DFT results

- MnCr2O8 [P-3], sheet, 2 layers: rVV10 electron effective mass 1.48 electron masses
- Fe<sub>2</sub>Ga<sub>2</sub>S<sub>5</sub> [P-3m1, #164], 2D form, thickness 1 layer: PBEsol+DMFT (remark: not the ground state) calculated band gap 0.53 eV
- HfO<sub>7</sub>Si<sub>2</sub>Sn [C2, #5]: PBE0 calculated widest gap near the Fermi level 4.870 eV, calculated gap between filled and empty levels 4.870 eV
- Ge<sub>8</sub>Si<sub>3</sub>Sn<sub>3</sub> [Cm, #8], In-for-Ge substitution (site 5 of 8), 1 of 16 replaced: optB88-vdW density of states within about 0.4 eV of the Fermi level 0.148 states/eV per atom
- K2Li2PbO4 [C2/m]: PBEsol electron effective mass 0.43 electron masses
- HgZn3SSe3 [Cm]: PBEsol volume 22.9 Å³ per atom
- FeCo4 [P-3m1]: EAM (force field) bulk modulus 175 GPa
- BaYb₂NiO₅, (100) slab, around 7 Å in thickness: MGGAC (remark: 4f moments left out) largest spin moment on one atom 1.683 μB
- CdMg<sub>3</sub>O<sub>7</sub>Zn<sub>3</sub> [R3m, #160], neutral Mg-on-Zn antisite defect (site 1 of 3), 42-atom host supercell, chemical potentials taken from the elemental phases: LDA (remark: doubtful: it includes the strain energy of another functional's geometry) formation energy -2.15 eV
- Cd<sub>2</sub>SeTe<sub>2</sub>Zn(100) [Cmc2<sub>1</sub>, #36], d<sub>slab</sub> = 6.6 Å: Stillinger-Weber (force field) surface energy 0.63 J/m²
- PbS<sub>2</sub> (lead(IV) sulfide) [Pnnm, #58], (001) surface, d<sub>slab</sub> = 10.9 Å: HISS calculated smallest direct gap 1.124 eV
- Pd<sub>2</sub>Sr<sub>2</sub>Zn<sub>3</sub> [C2/m, #12], neutral Pd-on-Zn antisite defect (4-fold site), 28 atoms/cell: r2SCAN density of states within about 0.4 eV of the Fermi level 0.410 states/eV per atom
- AgPd<sub>7</sub>Se<sub>2</sub> [I4/mmm, #139], neutral Se vacancy, 30-atom host supercell, chemical potentials taken from the elemental phases: r2SCAN formation energy 1.57 eV
- Mo<sub>3</sub>N<sub>5</sub>W<sub>2</sub> [P-6m2, #187], P-for-N substitution (site 1 of 3), 6.67% P substitution: SCAN+rVV10 density of states within about 0.4 eV of the Fermi level 0.466 states/eV per atom
- MgIn2Ga2 [P4/mbm], (100) surface, 10.8 Å film: PBEsol surface energy 0.65 J/m²
- NiRb<sub>2</sub>Sb<sub>2</sub>(100) [Cmcm, #63], d<sub>slab</sub> = 7.3 Å: r2SCAN electron affinity 1.61 eV
- Lu<sub>2</sub>SSe [P4/mmm, #123]: r2SCAN density 9.258 g/cm³, mean distance to the nearest neighbour 2.744 Å, mean distance from S to its 6 nearest neighbours 2.744 Å, mean distance from Se to its 6 nearest neighbours 2.744 Å
- InSr<sub>2</sub>Zn<sub>7</sub> [P-4m2, #115]: HSE06 density of states within about 0.4 eV of the Fermi level 0.404 states/eV per atom
- AgAuZr<sub>2</sub>(110) [P4mm, #99], d<sub>slab</sub> = 4.9 Å: r²SCAN+SOC density of states within about 0.2 eV of the Fermi level 1.036 states/eV per atom
- RuO<sub>2</sub> (ruthenium dioxide) [P4<sub>2</sub>/mnm, #136], Cd-for-Ru substitution, 6.25% Cd substitution: GAM density of states within about 0.4 eV of the Fermi level 0.685 states/eV per atom
- Au<sub>10</sub>BaCa [Pmmm, #47]: r²SCAN+D3(BJ)+SOC density of states within about 0.4 eV of the Fermi level 0.350 states/eV per atom
- Ca9Mg9Pd17AuSi18 [R3m]: r2SCAN density of states within about 0.4 eV of the Fermi level 0.388 states/eV per atom
- Ge<sub>9</sub>Si<sub>7</sub> [Cm, #8], As-for-Ge substitution (site 8 of 9), 1 of 18 replaced: r2SCAN lattice constant a 13.03 Å, lattice constant b 3.963 Å, lattice constant c 13.57 Å, mean distance from the doped site to its 4 nearest neighbours 2.478 Å, change in volume per atom 0.101 %
- Au<sub>3</sub>InNi<sub>3</sub>Sn<sub>5</sub> [P3m1, #156], neutral Au vacancy (site 1 of 3), 36-atom host supercell, chemical potentials taken from the elemental phases: rev-vdW-DF2 (remark: doubtful: it includes the strain energy of another functional's geometry) formation energy 1.10 eV
- Au<sub>2</sub>Ca<sub>4</sub>Ge(10-11) [R-3m, #166], d<sub>slab</sub> = 12.9 Å: v2-sregTM density of states within about 0.2 eV of the Fermi level 0.438 states/eV per atom
- AuNiPdZn<sub>3</sub> [I4/mmm, #139]: SG4 density of states within about 0.4 eV of the Fermi level 0.325 states/eV per atom
- W2SeTe3 [P-6m2], neutral Se-on-Te antisite (site 2 of 3), 48-atom cell: TM calculated widest gap near the Fermi level 0.298 eV, calculated gap between filled and empty levels 0.298 eV
- BiC<sub>3</sub>Ti<sub>4</sub> [P6<sub>3</sub>/mmc, #194], As-for-Bi substitution, 25% As substitution: r²SCAN+SOC density of states within about 0.4 eV of the Fermi level 0.429 states/eV per atom
- WRu2Al [Fm-3m], (110) surface, 10.7 Å film: vdW-DF-cx density of states within about 0.2 eV of the Fermi level 0.598 states/eV per atom
- GaMg<sub>2</sub>MnN<sub>4</sub>(110) [Pmn2<sub>1</sub>, #31], d<sub>slab</sub> = 8.5 Å: HISS calculated band gap 2.47 eV
- Ag<sub>2</sub>GeTe<sub>3</sub> [Imm2, #44]: r²SCAN+SOC (remark: doubtful: it includes the strain energy of another functional's geometry) formation energy -0.08 eV per atom
- L12 NbRh<sub>3</sub>(111), d<sub>slab</sub> = 4.4 Å: r2SCAN surface energy 2.39 J/m²